Computed values

With DD-PBE0 on HSE06 geometries, we obtain for the La_Zr-La_Zr complex in monoclinic zirconium dioxide (space group P21/c) (charge -1, spin 1/2, about C1 symmetry, nucleus: Zr with 7 O at 2.07 to 2.20 Å, 2.18 Å from the atom with the most spin) (remark: this charge is never the stable one; the isotropic part is numerically unsure by about 3 MHz; the isotropic part lacks core polarization) an isotropic ⁹¹Zr hyperfine coupling a of 11.0 MHz.

Calculations on the Si_Hf-Si_Hf complex in ordered Hf0.5Zr0.5O2 (space group Pc) (polar orthorhombic phase, Hf and Zr in alternate (001) planes, charge +1, spin 1/2, about C1 symmetry, nucleus: Zr with 7 O at 2.09 to 2.29 Å, 3.7 Å from the atom with the most spin) with hybrid DFT (HSE06) (remark: a lower, rearranged state exists; the isotropic part is numerically unsure by about 3 MHz; the isotropic part lacks core polarization) yield an isotropic ⁹¹Zr hyperfine coupling a of 2.49 MHz.

Calculations on Zr on Hf's site next to interstitial O in monoclinic HfO2 (space group P21/c) (charge +1, spin 1/2, about C1 symmetry, nucleus: Zr with 8 O at 2.10 to 2.29 Å, part of the defect, 2.18 Å from the atom with the most spin) with hybrid DFT (HSE06) (remark: this charge is never the stable one; the isotropic part is numerically unsure by about 3 MHz; the isotropic part lacks core polarization) yield an isotropic ⁹¹Zr hyperfine coupling a of 9.56 MHz.

Calculations on the Vac_Si-P_Si complex in zircon-type ZrSiO4 (charge 0, spin 1/2, about Cs symmetry, nucleus: Zr with 8 O at 2.11 to 2.26 Å, 2.15 Å from the atom with the most spin) with PBEsol on HSE06 geometries (remark: the isotropic part is numerically unsure by about 3 MHz; the isotropic part lacks core polarization) yield an isotropic ⁹¹Zr hyperfine coupling a of 4.89 MHz.